First-principles data

layered hexagonal (held flat) GaN with Ca on 25% of the cation sites and Zr on 25% of the cation sites, stress-free, one quasi-random Ga24Ca12Zr12N48 cell by HSE06 on r2SCAN+rVV10 geometries (remark: not checked against measurements) => relative energy with respect to the wurtzite phase 136.1 meV per formula unit
sphalerite-type AlN with 4.17% Be occupancy of the cation sites and 4.17% O occupancy of the anion sites, 0 GPa, Al₄₆Be₂N₄₆O₂ quasirandom supercell, single configuration by LDA (remark: not checked against measurements) => relative energy with respect to the wurtzite phase 45.1 meV per formula unit
GaN with 41.7% cation-site Sc doping in the layered-hexagonal (h-BN-type) phase, layers held planar, 0 GPa, Ga₂₈Sc₂₀N₄₈ quasirandom supercell, single configuration by r2SCAN (remark: not checked against measurements) => relative energy with respect to the wurtzite phase 147.6 meV per formula unit
cubic zinc-blende AlN with 16.7% of the cations substituted by Mg and 8.33% by V, 0 GPa, Al₃₆Mg₈V₄N₄₈ quasirandom supercell, single configuration by LDA (remark: not checked against measurements; a structure has almost no gap, so the k-mesh may be too coarse) => relative energy with respect to the wurtzite phase 102.2 meV per formula unit
cubic zinc-blende AlN with 8.33% of the cations substituted by Zn and 8.33% by Si, 0 GPa, Al₄₀Zn₄Si₄N₄₈ quasirandom supercell, single configuration by PBEsol (remark: not checked against measurements) => relative energy with respect to the wurtzite phase 8.3 meV per formula unit
yttrium-doped zinc blende GaN, 41.7 at.% on the cation sublattice, 0 GPa, Ga₂₈Y₂₀N₄₈ quasirandom supercell, single configuration by PBEsol (remark: not checked against measurements) => relative energy with respect to the wurtzite phase 78.4 meV per formula unit
GaN in the sodium chloride structure with Zn occupying 8.33% of the cation positions and O occupying 8.33% of the anion positions, 0 GPa, Ga₄₄Zn₄N₄₄O₄ quasirandom supercell, single configuration by r2SCAN+rVV10 (remark: this method missed its lab check) => relative energy with respect to the wurtzite phase 804.8 meV per formula unit
zinc and niobium co-doped GaN, rocksalt phase, at 16.7% and 8.33% of the cation sites, respectively, 0 GPa, Ga₃₆Zn₈Nb₄N₄₈ quasirandom supercell, single configuration by r2SCAN (remark: the same calculation in r2SCAN+rVV10 missed its lab check) => relative energy with respect to the wurtzite phase 739.9 meV per formula unit
boron-doped zinc blende Al₀.₇₅Sc₀.₂₅N, 4.17 at.% on the cation sublattice, 0 GPa, Al₃₄Sc₁₂B₂N₄₈ quasirandom supercell, single configuration by r2SCAN+rVV10 (remark: not checked against measurements) => relative energy with respect to the wurtzite phase 92.0 meV per formula unit
Al₀.₇₅Sc₀.₂₅N with 4.17% cation-site In doping in the layered-hexagonal (h-BN-type) phase, layers held planar, 0 GPa, Al₃₄Sc₁₂In₂N₄₈ quasirandom supercell, single configuration by r2SCAN+rVV10 (remark: not checked against measurements) => relative energy with respect to the wurtzite phase 141.4 meV per formula unit
indium-doped zinc blende AlN, 25 at.% on the cation sublattice, 0 GPa, Al₃₆In₁₂N₄₈ quasirandom supercell, single configuration by r2SCAN+rVV10 (remark: not checked against measurements) => relative energy with respect to the wurtzite phase -63.7 meV per formula unit
GaN with 16.7% cation-site Sc doping in the layered-hexagonal (h-BN-type) phase, layers held planar, 0 GPa, Ga₄₀Sc₈N₄₈ quasirandom supercell, single configuration by PBEsol (remark: not checked against measurements) => relative energy with respect to the wurtzite phase 315.3 meV per formula unit
cubic zinc-blende GaN with 16.7% of the cations substituted by Be and 16.7% by Sn, 0 GPa, Ga₃₂Be₈Sn₈N₄₈ quasirandom supercell, single configuration by PBEsol (remark: not checked against measurements) => relative energy with respect to the wurtzite phase -7.2 meV per formula unit
zinc blende Ga0.75Sc0.25N with Lu on 8.33% of the cation sites, stress-free, one quasi-random Ga32Sc12Lu4N48 cell by PBEsol (remark: not checked against measurements) => relative energy with respect to the wurtzite phase 61.8 meV per formula unit
layered hexagonal (held flat) Zn0.67Mg0.33O with Ti on 2.08% of the cation sites and compensating vacancies on 2.08% of the cation sites, stress-free, one quasi-random Zn30Mg16TiO48 cell by r2SCAN+rVV10 (remark: not checked against measurements) => relative energy with respect to the wurtzite phase 16.0 meV per formula unit
(Zn, Ta) co-doped layered hexagonal AlN with 25% Zn and 12.5% Ta on the cation sites, layers held flat, 0 GPa, Al₃₀Zn₁₂Ta₆N₄₈ quasirandom supercell, single configuration by PBEsol (remark: not checked against measurements) => relative energy with respect to the wurtzite phase 133.5 meV per formula unit